DFT results

At the HSEsol level, bismuth selenide(100) surface [#11] (14.4 Å film) shows an E$_{vac}$ − E$_{CBM}$ of 4.54 eV. At the DFT-r2SCAN level, mercury-site gold (Au$_{Hg}$) (next to 2 Se and 2 Te) in Hg$_3$SeTe$_2$ [#44] (1 in 15) shows a unit cell dimension a of 4.534 Å, a b-axis length of 13.59 Å, a lattice parameter c of 6.426 Å, a ⟨d⟩ from the doped site to its 4 NNs of 2.661 Å and a ΔV/V (per-atom volumes) of -1.298 %. At the DFT-PBEsol level, CoAg2Al2 [R3m] (remark: without LO-TO splitting) shows a highest Γ-point phonon frequency of 332 cm-1. At the DFT-r2SCAN level, the neutral fluorine vacancy (V$_{F}$) (5-fold site) in Rb$_2$CrF$_5$ [#123] (32-atom cell) shows a mean outward displacement of first-shell atoms from the defect site of -0.009 Å and a maximum host-atom displacement Δr$_{max}$ of 0.180 Å. At the DFT-PBEsol level, Ru$_3$Ir$_2$Ni(11$\bar{2}$0) surface [#156] (4.0 Å film) shows an electron work function of 4.73 eV. According to mBEEF, Li$_4$SrAs$_2$(11$\bar{2}$0) surface [#166] (8.7 Å film) (remark: doubtful: it includes the strain energy of another functional's geometry) has a γ$_{surf}$ of 0.77 J m⁻². According to DFT-HSE06, Cu$_4$Zn$_2$Sn$_2$SeS$_7$ [#1] (close pair) (remark: doubtful: the reference from which the result counts may be unsound) has an energy change ΔE on forming the pair from isolated defects of -0.032 eV. At the DFT (LDA) level, a neutral Sc-on-La antisite in LaScAl4 [C2/m] (36-atom cell, from the pure elements) (remark: doubtful: it includes the strain energy of another functional's geometry) shows an E$_f$ of 0.28 eV.